DFT results

clean (001) face of HfO2 in the monoclinic phase, surface Hf atom (bonded to 5 O, and to N of the adsorbate; 0.8 Å below the adsorbate-free surface's top heavy atom) beside intact adsorbed aniline, coverage = 0.95/nm2 by HSE06 ΔSCF on r2SCAN+rVV10 geometries (remark: its lab check passed, but had no case like this; the surface is metastable, as it has a lower form; less sure for a transition metal in a compound) → core-level Hf 4f7/2 binding-energy shift (relative to the substrate's own line) -0.03 eV